Simulation summary

formula; space group; case; method; O surface-atom displacement along the outward normal, referenced to the slab center [Å]
tetragonal TlEuMo2O8(201) slab; P4/nnc, #126; terminated by O (out of Mo2O2), with O, a half layer of Mo2O2, O, O, TlEu, O, O, O, Mo2O (out of Mo2O2) and O beneath; r²SCAN; 0.13